Calculated properties

cubic Cs₂NaAlF₆, (110) surface plane, 12.1-Å-thick slab / GGA-PBEsol / surface energy per unit area 0.38 J m-2